Computed values

Within r2SCAN+rVV10, a film of CaTe (100) on WS2 (0001) is found to have an ideal work of separation (W_sep) of 0.295 J/m², a closest atomic contact across the interface of 3.49 Å and an interface dipole potential step ΔV of -0.0521 eV.
Within r2SCAN+rVV10 with HSE06 band edges, Fm-3m PbS(110) on C2/m BaBiO3(10-1) is found to have a valence band offset (PbS relative to BaBiO3) of 0.733 eV and a conduction band offset (PbS relative to BaBiO3) of 0.588 eV.
R-3c Ga2O3(10-11) on Cmce Bi2TeO6(110) was studied in r2SCAN+rVV10 with HSE06 band edges, where its valence band offset (Ga2O3 relative to Bi2TeO6) equals -0.901 eV and its conduction band offset (Ga2O3 relative to Bi2TeO6) equals 0.767 eV.
a film of Zr3Si (100) on Au (100) was studied in r2SCAN+rVV10, where its ideal work of separation (W_sep) equals 3.65 J/m², its closest atomic contact across the interface equals 2.45 Å and its work function difference (Zr3Si minus Au) equals -1.43 eV.
Within r2SCAN+rVV10 with HSE06 band edges, HfSiO4 (101)/MgSe (100) is found to have a valence band offset (HfSiO4 relative to MgSe) of -3.12 eV and a conduction band offset (HfSiO4 relative to MgSe) of 1.63 eV.
a film of As2Te3 (100) on Ba3V2O8 (0001) was studied in r2SCAN+rVV10, where its ideal work of separation (W_sep) equals 0.255 J/m², its closest atomic contact across the interface equals 2.98 Å and its interface dipole potential step ΔV equals 0.725 eV.
Within r2SCAN+rVV10 with HSE06 band edges, LiCoO2 (0001)/hexagonal MoTe2 (0001) is found to have a valence band offset (LiCoO2 relative to MoTe2) of -0.779 eV and a conduction band offset (LiCoO2 relative to MoTe2) of 2.27 eV.
a film of AuSn (0001) on KLaO2 (0001) was studied in r2SCAN+rVV10, where its closest atomic contact across the interface equals 2.15 Å and its interface dipole potential step ΔV equals 3.37 eV.
Within r2SCAN+rVV10, P63mc AlN(11-20) on Pna21 CdP2(100) is found to have an ideal work of separation (W_sep) of 0.961 J/m², a closest atomic contact across the interface of 2.35 Å and an interface dipole potential step ΔV of 0.223 eV.
Within r2SCAN+rVV10 with HSE06 band edges, NaYS2 (10-14)/Ba4As2O (001) is found to have a valence band offset (NaYS2 relative to Ba4As2O) of -1.62 eV and a conduction band offset (NaYS2 relative to Ba4As2O) of 0.431 eV.
P63/mmc Zr(10-10) on 4H SiC(11-20) was studied in r2SCAN+rVV10, where its closest atomic contact across the interface equals 2.16 Å and its interface dipole potential step ΔV equals -0.847 eV.
Within r2SCAN+rVV10 with HSE06 band edges, 1L Sb2Te3 in contact with VSe2 (remark: this method failed a lab check: a barrier's change between two contacts, against spectra) is found to have an n-SBH of 0.424 eV and a p-SBH of 0.310 eV.
a film of RhSi (100) on HfGeO4 (001) was studied in r2SCAN+rVV10 (remark: this method failed a lab check: work of separation), where its ideal work of separation (W_sep) equals 1.16 J/m².
the 2D heterostructure CaFI/SnSe2 was studied in r2SCAN+rVV10 with HSE06 band edges, where its conduction band offset (CaFI relative to SnSe2) equals 3.25 eV.
CaWO4 (001)/Si (100) was studied in r2SCAN+rVV10 with HSE06 band edges, where its valence band offset (CaWO4 relative to Si) equals -5.06 eV and its conduction band offset (CaWO4 relative to Si) equals -0.594 eV.
the ZnMgSe (Zn content 62.5%)/CdMgS (Cd content 25%) interface (substrate: GaAs(110)) was studied in HSE06 + spin-orbit coupling, where its conduction band offset (Cd0.25Mg0.75S relative to Zn0.625Mg0.375Se) equals -0.00514 eV, its valence band offset (Zn0.625Mg0.375Se relative to Cd0.25Mg0.75S) equals 1.03 eV, its calculated Eg(Zn0.625Mg0.375Se) equals 2.69 eV and its calculated Eg(Cd0.25Mg0.75S) equals 3.71 eV.
Within r2SCAN+rVV10, Pmmn Cu3Sn(001) on Pnma Sr2Sn(001) is found to have a closest atomic contact across the interface of 2.91 Å and an interface dipole potential step ΔV of 1.99 eV.
the β-Al0.25In0.25Ga1.5O3/β-AlIn0.25Ga0.75O3 interface (substrate: β-Ga2O3(−201)) was studied in a dielectric-dependent hybrid + spin-orbit coupling (remark: this method failed a lab check: barrier for holes), where its valence band offset (β-Al0.25In0.25Ga1.5O3 relative to β-AlIn0.25Ga0.75O3) equals 0.193 eV.
Within r2SCAN+rVV10, Fm-3m BaF2(111) on R-3m Bi2Te3(0001) is found to have an ideal work of separation (W_sep) of 0.296 J/m², a closest atomic contact across the interface of 3.56 Å and an interface dipole potential step ΔV of -0.0840 eV.
La2O2Te (103)/TbN (100) was studied in r2SCAN+rVV10 with HSE06 band edges (remark: 4f levels left out), where its valence band offset (La2O2Te relative to TbN) equals -0.167 eV and its conduction band offset (La2O2Te relative to TbN) equals 1.72 eV.
Within r2SCAN+rVV10, P6/mmm TaB2(10-11) on C2/m BaBiO3(10-1) is found to have a closest atomic contact across the interface of 1.46 Å and an interface dipole potential step ΔV of 0.378 eV.
P63mc PbI2(0001) [4H polytype] on C2/c CaAl4O7(11-1) was studied in r2SCAN+rVV10 with HSE06 band edges, where its valence band offset (PbI2 relative to CaAl4O7) equals 1.04 eV and its conduction band offset (PbI2 relative to CaAl4O7) equals -2.64 eV.
Within HSE06 with r2SCAN's spin-orbit shift, the 2D heterostructure PtTeS/ZrSeS is found to have a calculated Eg(ZrSeS) of 1.38 eV and a calculated Eg(PtTeS) of 1.23 eV.
P63/mmc Mg(0001) on Fm-3m Li2Se(111) was studied in r2SCAN+rVV10, where its closest atomic contact across the interface equals 2.89 Å and its interface dipole potential step ΔV equals 0.913 eV.